(10-10) Mg2Ni3In surface in P6_3/mmc, 8.8-Å-thick slab
functional: DFT-PBEsol
DOS near EF (about ±0.2 eV): 0.636 states/eV per atom

(010) AuAgSn2 surface in P2_1/m, 4.3-Å-thick slab
functional: DFT-PBEsol
DOS near EF (about ±0.2 eV): 0.473 states/eV per atom

(010) FeRhS4 surface in P2_1/c, 8.2-Å-thick slab
functional: DFT-r2SCAN
DOS near EF (about ±0.2 eV): 0.479 states/eV per atom

YRhAl4Ge2 in R-3m, (11-20) surface, 10.2 Å film
functional: TASK
remark: doubtful
DOS near EF (about ±0.2 eV): 0.280 states/eV per atom

cerium fluorosulfide in P4/nmm
functional: DFT-HSE06
remark: doubtful: the run may have ended in a false, metastable or unconverged electronic or spin state
DOS near EF (about ±0.2 eV): 0.833 states/eV per atom
spin polarization near EF: 99.14 %
maximum atom-resolved spin moment: 0.900 Bohr magnetons

(11-20) HfTa2NbN4 surface in P3m1, 6.0-Å-thick slab
functional: DFT (LDA)
DOS near EF (about ±0.2 eV): 0.590 states/eV per atom

(11-20) La5NS4 surface in R-3m, 4.0-Å-thick slab
functional: r²SCAN+SOC
DOS near EF (about ±0.2 eV): 0.922 states/eV per atom

(110) LaZnAl surface in Pnma, 7.9-Å-thick slab
functional: HISS
DOS near EF (about ±0.2 eV): 0.495 states/eV per atom

(100) CaCo2As2 surface in P4/nmm, 8.1-Å-thick slab
functional: DFT-r2SCAN
DOS near EF (about ±0.2 eV): 0.613 states/eV per atom
spin polarization near EF: -25.89 %
maximum atom-resolved spin moment: 1.215 Bohr magnetons

Ti4CrGa3 in I4/mmm
functional: DFT-PBEsol
DOS near EF (about ±0.2 eV): 0.700 states/eV per atom
isotropic shear modulus μ (Hill approximation): 36.55 GPa
E_VRH: 101.1 GPa
elastic stiffness coefficient c11: 231.1 GPa
elastic stiffness coefficient c12: 57.77 GPa
elastic stiffness coefficient c13: 141.1 GPa

(11-20) BaPdZnAl surface in R3m, 4.4-Å-thick slab
functional: DFT-PBEsol
DOS near EF (about ±0.2 eV): 0.792 states/eV per atom

(100) Nb2TiMoC4 surface in I-4m2, 11.0-Å-thick slab
functional: DFT-r2SCAN
DOS near EF (about ±0.2 eV): 0.407 states/eV per atom

(100) CaPtAuAl2 surface in P4/nmm, 6.4-Å-thick slab
functional: DFT-PBEsol
remark: doubtful
DOS near EF (about ±0.2 eV): 0.382 states/eV per atom

Hf6AgSb2 in P-62m
functional: DFT-r2SCAN
DOS near EF (about ±0.2 eV): 0.583 states/eV per atom

(10-10) Ta2Nb surface in P-3m1, 16.1-Å-thick slab
functional: WC
DOS near EF (about ±0.2 eV): 1.415 states/eV per atom

(110) TiPtAu surface in I4mm, 9.4-Å-thick slab
functional: TASK
DOS near EF (about ±0.2 eV): 0.471 states/eV per atom

VWRu in P4/nmm
functional: LDA+SOC
DOS near EF (about ±0.2 eV): 0.753 states/eV per atom

(100) PtCu2Al surface in I-4m2, 7.5-Å-thick slab
functional: HISS
DOS near EF (about ±0.2 eV): 0.280 states/eV per atom

orthorhombic Ti3Sn
functional: r²SCAN+D3(BJ)+SOC
DOS near EF (about ±0.2 eV): 0.883 states/eV per atom

(100) orthorhombic VIr surface, 5.8-Å-thick slab
functional: HSE12s
DOS near EF (about ±0.2 eV): 0.560 states/eV per atom

(10-10) Nb2IrAl3 surface in P6_3/mmc, 13.4-Å-thick slab
functional: DFT-HSE06
DOS near EF (about ±0.2 eV): 0.362 states/eV per atom

(001) MgPd2 surface in Pnma, 8.1-Å-thick slab
functional: DFT-HSE06
DOS near EF (about ±0.2 eV): 0.264 states/eV per atom

(110) TiPdNiSn surface in F-43m, 11.0-Å-thick slab
functional: WC
DOS near EF (about ±0.2 eV): 0.895 states/eV per atom

Y4PtIn3, slab model of the (110) surface, slab thickness of about 10 Å, indexed in the ordered cell, Y atoms nearest the surface replaced with Lu
functional: DFT-r2SCAN
DOS near EF (about ±0.2 eV): 0.650 states/eV per atom